Cl3CuNd4O15Te5 (space group C2, monoclinic) | DFT (r2SCAN) | ΔE(VB1–VB2): 0.00 eV
AsBiCdSr2 (space group Cmc21, orthorhombic) | r²SCAN+rVV10 | ΔE(VB1–VB2): 0.06 eV